Simulation summary

## tetragonal SiO₂ in I-4, neutral Si-site vacancy (V_Si), supercell of 36 atoms, under oxygen-rich conditions
DFT-PBEsol results
remark: doubtful
formation energy: 4.92 eV

## monoclinic Bi₃SbTe₆ in Pm, ultrathin sheet, 1-layer-thick film
DFT (LDA) results
hole effective mass m_h* harmonically averaged over directions: 0.440 m₀

## monoclinic VSnS₂Se₂ in Pm, ultrathin sheet, number of layers: 2
DFT (LDA) results
net magnetization: 0.10 μ_B/atom

## L12 Fe₃Pd
DFT-PBE results
density of electronic states g(E) within roughly 0.2 eV on either side of the Fermi level: 1.137 states/eV per atom
average band velocity magnitude at E_F: 3.057 10⁵ m/s
spin polarization around the Fermi energy: -73.20 %
largest single-site spin moment (m_max): 2.805 μ_B